Calculated properties

[r²SCAN] L12 MnPt3 (space group Pm-3m): E_form = -0.5 eV atom⁻¹
[r²SCAN] Zr23S32 (space group P1): E_form = -1.8 eV atom⁻¹
[r²SCAN] B31 nickel monosilicide: E_form = -0.5 eV atom⁻¹; vs observed: formation enthalpy -20.6 kcal/mol (298 K)
[r2SCAN+U] Ni4O(PO4)2 (space group P2_1/c): E_form = -1.9 eV atom⁻¹
[r2SCANh] ScInS2 (space group P6_3/mmc): E_form = -1.5 eV atom⁻¹
[r²SCAN] HfCuSi2 (space group P4/nmm): E_form = -0.5 eV atom⁻¹
[r²SCAN] KUO3 (space group Pm-3m): E_form = -3.2 eV atom⁻¹; vs observed: formation enthalpy -1522.9 kJ/mol (powder, 298.15 K, solution calorimetry)
[r²SCAN] Tb5AsS5 (space group C2/m): E_form = -2.3 eV atom⁻¹
[r2SCAN+U] Ba8V7O22 (space group C2/m): E_form = -3.0 eV atom⁻¹
[r2SCAN+U] CaMo2O4 (space group Fd-3m): E_form = -2.4 eV atom⁻¹
[r2SCAN+rVV10] RbK(OH)2 (space group I4/m): E_form = -1.4 eV atom⁻¹
[r²SCAN] FeB-type zirconium monosilicide: E_form = -1.0 eV atom⁻¹; vs observed: formation enthalpy -37 kcal/mol (FeB type, 298 K)
[r²SCAN] LaPt6B2 (space group R-3m): E_form = -0.7 eV atom⁻¹
[r²SCAN] GaZr3N2 (space group P6_3/mmc): E_form = -1.5 eV atom⁻¹
[r²SCAN] NbVO4 (space group Pbcn): E_form = -2.8 eV atom⁻¹
[r²SCAN] MgAl2S4 (space group I-4): E_form = -1.4 eV atom⁻¹
[r²SCAN] Mn3Ga4 (space group C2/m): E_form = -0.1 eV atom⁻¹
[r²SCAN] cubic zinc selenide: E_form = -0.8 eV atom⁻¹; vs observed: formation enthalpy -163 kJ/mol (stilleite)
[r2SCAN+rVV10] Sc4C3 (space group I-43d): E_form = -0.7 eV atom⁻¹
[r²SCAN] Zr3TaSi2 (space group Fmm2): E_form = -0.8 eV atom⁻¹
[r²SCAN] TiTaSi (space group Fmmm): E_form = -0.7 eV atom⁻¹
[r2SCAN+rVV10] ScRhTe (space group F-43m): E_form = -1.2 eV atom⁻¹
[r2SCAN+rVV10] Sc3Si5 (space group P-62m): E_form = -0.7 eV atom⁻¹; vs observed: Sc3Si5 (AlB2 type, P6/mmm): formation enthalpy -569 kJ/mol, or -0.737 eV/atom (298 K)
[r²SCAN] ZrCoSn (space group P-62m): E_form = -0.4 eV atom⁻¹
[r²SCAN] Sc2Ni12P7 (space group P-6): E_form = -0.8 eV atom⁻¹
[r2SCAN+rVV10] rock salt magnesium selenide, spin polarization neglected: E_form = -1.5 eV atom⁻¹; vs observed: MgSe (rocksalt, Fm-3m): formation enthalpy -272.3 kJ/mol (298 K)
[r2SCAN+rVV10] BeAl2SiN4 (space group Pc): E_form = -1.5 eV atom⁻¹
[r²SCAN] beta-potassium tetrafluoroargentate(II): E_form = -2.3 eV atom⁻¹
[r²SCAN] NaGdO2 (space group I4_1/amd): E_form = -3.0 eV atom⁻¹
[r²SCAN] KNOF2 (space group Pnma): E_form = -1.5 eV atom⁻¹
[r2SCAN+U] PbTi2O5 (space group Pmmn): E_form = -2.8 eV atom⁻¹
[r²SCAN] CuCrS2 (space group R3m): E_form = -0.8 eV atom⁻¹